Calculated properties

Within DFT-r2SCAN, RbCdClBr2 in P21/m, monoclinic ((001)-plane biaxial strain: -0.75%) is found to have a first-shell Br bond distance (max.) of 2.907 Å and an out-of-plane strain normal to (001) of 0.783 %.

Cs3Au2Br in Immm, orthorhombic (external pressure of 1 GPa) was studied in DFT-r2SCAN, where its first-shell Br bond distance (max.) equals 3.556 Å and its volume change equals -7.574 %.